Computed values

Within rigid-ion Morse (force field), orthorhombic barium titanium oxide (+2% biaxial strain in the (010) plane, other dimensions held) (remark: doubtful) is found to have an energy relative to the unstrained cell of 12.09 meV/atom and a mean in-plane stress, positive in tension of 7.186 GPa. Ba2CoSi2O7 [P-421m] (+4.5% shear strain between [110] and [001]) was studied in rigid-ion Morse (force field), where its energy relative to the unstrained cell equals 3.763 meV/atom and its shear stress equals 1.700 GPa. hexagonal lanthanum(III) oxide (-2.4% biaxial strain in the (0001) plane) was studied in PET-OMat-S+D3(BJ) (machine-learned potential), where its energy relative to the unstrained cell equals 13.88 meV/atom and its mean in-plane stress, positive in tension equals -5.774 GPa. N7TiZr6 [R-3m, no. 166] (+1% biaxial strain in the (0001) plane) was studied in PET-OMat-S (machine-learned potential), where its energy relative to the unstrained cell equals 2.880 meV/atom and its mean in-plane stress, positive in tension equals 3.878 GPa. As2CaCd2 [P-3m1, no. 164] (+1.5% biaxial strain in the (0001) plane) was studied in WC, where its energy relative to the unstrained cell equals 4.183 meV/atom and its mean in-plane stress, positive in tension equals 1.839 GPa. Within PBEsol, InGaAl2Se6 [R3] (+3.38% shear strain between [0001] and [1-100]) is found to have an energy relative to the unstrained cell of 1.966 meV/atom and a shear stress of 0.851 GPa. Within PET-OMAD-S (machine-learned potential), M'-YTaO4 [P2/c] (+1.2% biaxial strain in the (010) plane) is found to have an energy relative to the unstrained cell of 3.642 meV/atom and a mean in-plane stress, positive in tension of 3.933 GPa. Within SevenNet-0 (machine-learned potential), CoSiTi [P-62m, no. 189] (+1% biaxial strain in the (0001) plane, other dimensions held) is found to have an energy relative to the unstrained cell of 2.968 meV/atom and a mean in-plane stress, positive in tension of 3.546 GPa. Within PET-OMat-S (machine-learned potential), Na9Sn4 [Cmcm] (+3% shear strain between [010] and [001]) is found to have an energy relative to the unstrained cell of 0.599 meV/atom and a shear stress of 0.222 GPa. Within PBE, a sheet of GeSe (germanium monoselenide) (-2% biaxial strain in its plane) is found to have an energy relative to the unstrained cell of 6.509 meV/atom and a mean in-plane stress, positive in tension of -1.234 N/m. NbP2Ta [Imm2, no. 44] (+1.5% shear strain between [010] and [100]) was studied in WC, where its energy relative to the unstrained cell equals 2.222 meV/atom and its shear stress equals 3.036 GPa. Within PBEsol, Cs2PtI6 [Fm-3m] (+2.4% biaxial strain in the (111) plane, other dimensions held) is found to have an energy relative to the unstrained cell of 3.295 meV/atom and a mean in-plane stress, positive in tension of 0.516 GPa. Within PBEsol, InGaAl2O6 [R3] (-1.2% biaxial strain in the (0001) plane) is found to have an energy relative to the unstrained cell of 4.764 meV/atom and a mean in-plane stress, positive in tension of -6.168 GPa. Within PET-MAD-S 1.6 (machine-learned potential), LiNO3 (lithium nitrate) [R-3c, no. 167] (+0.5% uniaxial strain along [11-20]) is found to have an energy relative to the unstrained cell of 0.081 meV/atom and a uniaxial stress, positive in tension of 0.502 GPa. HfZr3O8 [Pmm2] (+1.6% biaxial strain in the (100) plane, other dimensions held) was studied in PET-MAD-S 1.6+D3(BJ) (machine-learned potential), where its energy relative to the unstrained cell equals 7.128 meV/atom and its mean in-plane stress, positive in tension equals 6.050 GPa. Mn5Si3 [P6_3/mcm, no. 193] (+1% uniaxial strain along [11-20]) was studied in MACE-MPA-0 (machine-learned potential), where its energy relative to the unstrained cell equals 0.850 meV/atom and its uniaxial stress, positive in tension equals 2.257 GPa. Y2GeO5 [C2/c] (+2.4% biaxial strain in the (100) plane) was studied in PET-OMat-S (machine-learned potential), where its energy relative to the unstrained cell equals 5.754 meV/atom and its mean in-plane stress, positive in tension equals 2.596 GPa. S3SeSn2 [P3m1, no. 156] (-0.5% biaxial strain in the (0001) plane) was studied in PBEsol+D3(BJ), where its energy relative to the unstrained cell equals 0.629 meV/atom and its mean in-plane stress, positive in tension equals -0.777 GPa. Al7Mo6 [R-3m, no. 166] (+0.8% uniaxial strain along [11-20]) was studied in SevenNet-0 (machine-learned potential), where its energy relative to the unstrained cell equals -1.006 meV/atom and its uniaxial stress, positive in tension equals 0.171 GPa. TaTi3Si4 [Pmmm] (+1.6% biaxial strain in the (001) plane, other dimensions held) was studied in PET-OMAD-S (machine-learned potential), where its energy relative to the unstrained cell equals 6.799 meV/atom and its mean in-plane stress, positive in tension equals 4.585 GPa. AlSb (aluminium antimonide) (+3% biaxial strain in the (111) plane) was studied in PBEsol, where its energy relative to the unstrained cell equals 17.83 meV/atom and its mean in-plane stress, positive in tension equals 3.141 GPa. zabuyelite (dilithium carbonate) (-2.25% biaxial strain in the (100) plane) was studied in PBE+D4, where its energy relative to the unstrained cell equals 3.248 meV/atom and its mean in-plane stress, positive in tension equals -2.339 GPa. Within LDA, Ge2NiPd [P2_1/m, no. 11] (+3% biaxial strain in the (001) plane, other dimensions held) (remark: doubtful) is found to have an energy relative to the unstrained cell of 26.18 meV/atom. Ge3Ti5 [P6_3/mcm, no. 193] (-1% biaxial strain in the (0001) plane) was studied in MACE-MPA-0 (machine-learned potential), where its energy relative to the unstrained cell equals 3.491 meV/atom and its mean in-plane stress, positive in tension equals -3.469 GPa. MgZnSe2 [R3m] (+3% uniaxial strain along [0001], other dimensions held) was studied in PBE, where its energy relative to the unstrained cell equals 6.216 meV/atom and its uniaxial stress, positive in tension equals 2.596 GPa. NiSi2Ti [P4/mmm, no. 123] (+1.5% biaxial strain in the (010) plane) was studied in SevenNet-l3i5 (machine-learned potential), where its energy relative to the unstrained cell equals 3.207 meV/atom and its mean in-plane stress, positive in tension equals 2.551 GPa. Within PET-OMat-S (machine-learned potential), InNaO [P4/mmm, no. 123] (+0.5% biaxial strain in the (001) plane) is found to have an energy relative to the unstrained cell of 0.250 meV/atom and a mean in-plane stress, positive in tension of 0.437 GPa. TaNbO5 [Pmc21] (-4.5% uniaxial strain along [100], other dimensions held) was studied in SevenNet-0 (machine-learned potential), where its energy relative to the unstrained cell equals 26.28 meV/atom and its uniaxial stress, positive in tension equals -14.06 GPa. Within MACE-MPA-0 (machine-learned potential), ScInN2 [P3m1] (+3.6% biaxial strain in the (0001) plane, other dimensions held) is found to have an energy relative to the unstrained cell of 31.76 meV/atom and a mean in-plane stress, positive in tension of 8.556 GPa. CsH4Rb3 [Pm-3m, no. 221] (-0.75% uniaxial strain along [110]) was studied in PBE, where its energy relative to the unstrained cell equals 0.186 meV/atom and its uniaxial stress, positive in tension equals -0.142 GPa. Cu2NbS6Ta [Pmc2_1, no. 26] (+1.6% uniaxial strain along [010]) was studied in PBE, where its energy relative to the unstrained cell equals 0.640 meV/atom and its uniaxial stress, positive in tension equals 0.683 GPa. Within MACE-MPA-0 (machine-learned potential), 1H-AlCaSi [P-6m2, no. 187] (+1.5% biaxial strain in the (0001) plane, other dimensions held) is found to have an energy relative to the unstrained cell of 5.934 meV/atom and a mean in-plane stress, positive in tension of 2.696 GPa.